formula; symmetry; functional; colour CIELAB (L*); colour CIELAB (a*); colour CIELAB (b*); colour CIELAB (C*)
tetragonal Al2HfGe; I4/mmm, No. 139; r2SCAN meta-GGA; 81; -1; -2; 2
cubic Fe3Mg4Yb4H22; P-43m, No. 215; r2SCAN meta-GGA; 47; 2; -2; 3
cubic IrTcZr2; Fm-3m, No. 225; r2SCAN meta-GGA; 78; 2; 2; 2
PdAg6Au; P-6m2; r2SCAN meta-GGA; 87; -1; 10; 11
tetragonal ZnPt5Ge; P4/mmm, No. 123; r2SCAN meta-GGA; 83; -2; -3; 3
tetragonal IrCo2Fe; P4/mmm, No. 123; r2SCAN meta-GGA; 79; 5; -1; 5
tetragonal Mo4Ta; I4/mmm, No. 139; r2SCAN meta-GGA; 82; 0.00; 1; 2
cubic TcGaSr2O6; Fm-3m, No. 225; r2SCAN meta-GGA; 46; -1; -8; 8
Sr3Pd2Zn9; Immm; r2SCAN meta-GGA; 87; -3; 11; 11
Heusler Co2TiSn; Fm-3m; r2SCAN meta-GGA; 81; -4; 2; 4
tetragonal Zn7AgY2; P-4m2, No. 115; r2SCAN meta-GGA; 82; 6; 18; 19
Ca6Mg23; Fm-3m; r2SCAN meta-GGA; 92; -1; 1; 1